Zr2N (No. 164) / MS-PBEl / formation energy: -1.19 eV per atom